Mg6Sb3As (space group Cm) by DFT-PBE (remark: doubtful: the cell and its end members may not have kept one structure) → ΔE_mix vs. P-3m1 Mg3Sb2 and P-3m1 Mg3As2 14.38 meV per atom